## TiAu2Al(110) surface in P4/mmm, t_film = 8.6 Å
r²SCAN+rVV10 results
magnetic moment per atom: 0.34 μB per atom

## PtSbSe in P3m1, (11-20) surface, 15.5 Å film
hybrid DFT (HSE06) results
calculated band gap: 0.00 eV

## Al8P3As4Sb in Pm, neutral antimony vacancy, 64-atom simulation cell
DFT (PBEsol) results
remark: doubtful: the moment doesn't fit the electron count, so bands are partly filled on this k-mesh
calculated maximum gap around the Fermi energy: 0.409 eV
calculated E_gap (HOMO-LUMO): 0.000 eV

## Ag3VTe4 in Pmn2_1, bromine-for-tellurium substitution (site 3 of 3), 1/16 substitution
DFT (PBEsol) results
M_tot per cell: 1 μ_B
largest single-site spin moment (m_max): 0.931 μ_B

## V2SeS in Pmc2_1
SCAN results
remark: doubtful: it includes the strain energy of another functional's geometry
excess enthalpy over a mechanical mixture of Pnma VS and Pnma VSe: 26.05 meV atom⁻¹

## Ag2BiSbSe4(110) surface in Imma, t_film = 14.3 Å
hybrid DFT (HSE06) results
calculated Eg (direct): 1.212 eV

## Cu2CdSnS2Se2 in C2
hybrid DFT (HSE06) results
calculated E_gap (HOMO-LUMO): 0.963 eV

## Ca2Sc2Sb2P(100) surface in I4/mmm, t_film = 9.7 Å
SG4 results
electron work function: 3.02 eV

## AlSiS3 in P-31m
DFT (r2SCAN) results
E_form: -0.92 eV/atom

## FeRh2In in Fm-3m, copper-for-rhodium substitution, 1/16 substitution
DFT (r2SCAN) results
substitution energy E_sub: 1.05 eV

## SrNiCuZn in R3m, cadmium-for-zinc substitution, 1/8 substitution
DFT (PBEsol) results
substitution energy E_sub: 0.47 eV

## Na2Tl3Br5, (100) film, about 13 Å thick (on the ordered crystal's own axes), with In for the outermost Tl
DFT-LDA results
electron affinity: 3.62 eV

## HgZnO2 in R-3m
DFT (r2SCAN) results
atomic volume: 13.5 A^3/atom

## MnNi2(001) surface in I4_1/amd, t_film = 10.8 Å
PET-OMat-S (machine-learned potential) results
E_surf: 2.07 J/m^2

## SrCaPb2Te4 in P2/m, neutral copper interstitial, 32-atom simulation cell
DFT (PBEsol) results
calculated maximum gap around the Fermi energy: 1.302 eV
calculated E_gap (HOMO-LUMO): 0.000 eV

## CaZrIr4Si4 in P4/mmm, platinum-for-iridium substitution, 1/12 substitution
DFT (PBEsol) results
density of states N(E) averaged over approximately EF ± 0.4 eV: 0.311 states/eV per atom

## Na3LiO4 in Amm2
hybrid DFT (HSE06) results
calculated band gap: 4.23 eV

## ZrSiGe in Pm
r²SCAN+SOC results
atomic volume: 17.5 A^3/atom

## Pd2Ag7(10-10) surface in P-31m, t_film = 8.5 Å
DFT-LDA results
calculated band gap: 0.00 eV

## Hg2Zn3Se3Te2 in Cm
DFT (r2SCAN) results
length of lattice vector a: 14.18 Å
unit-cell edge length b: 4.255 Å
c-axis length: 10.46 Å

## Pb3O4 (trilead tetraoxide) in P4_2/mbc, aluminum-for-lead substitution (3-fold site), 1/12 substitution
DFT (r2SCAN) results
substitution energy E_sub: -3.02 eV

## Zr2TiVS8 in P-3m1, neutral Ti-on-Zr antisite, 36-atom cell
r²SCANh results
M_tot per cell: 3 μ_B

## HfTiZnGa in I-4m2
AM05 results
density of states N(E) averaged over approximately EF ± 0.4 eV: 0.775 states/eV per atom

## YbB2 (ytterbium diboride) in P6/mmm, oxygen-for-boron substitution, 1/36 substitution
hybrid DFT (HSE06) results
density of states N(E) averaged over approximately EF ± 0.4 eV: 0.410 states/eV per atom

## La2PtSe in R-3m
BEEF-vdW results
density of states N(E) averaged over approximately EF ± 0.2 eV: 0.651 states/eV per atom

## Rh2AgAuP4O16 in C2/m
BEEF-vdW results
remark: doubtful: it includes the strain energy of another functional's geometry
excess enthalpy over a mechanical mixture of C2/m RhAgP2O8 and C2/m RhAuP2O8: -0.111 meV atom⁻¹

## 2H-moly disulfide, copper-for-molybdenum substitution, doped with 25% copper
DFT (r2SCAN) results
calculated E_gap (HOMO-LUMO): 0.000 eV

## LuAuAl in P31m, yttrium-for-lutetium substitution, 1/9 substitution
DFT-LDA results
density of states N(E) averaged over approximately EF ± 0.4 eV: 0.505 states/eV per atom

## NbIr3 in Pm-3m, copper-for-niobium substitution, 1/8 substitution
DFT (PBEsol) results
substitution energy E_sub: 3.20 eV

## MoVS3Se in Pmm2, bismuth-for-sulfur substitution (site 2 of 3), 1/12 substitution
r²SCAN+D3(BJ) results
substitution energy E_sub: 2.11 eV

## AlB2-type scandium diboride in P6/mmm, selenium-for-boron substitution, 1/16 substitution
mBEEF results
remark: doubtful: it includes the strain energy of another functional's geometry
substitution energy E_sub: 1.97 eV

## YFe4Si2 in P4_2/mnm
DFT (PBEsol) results
magnetic moment per atom: 0.49 μB per atom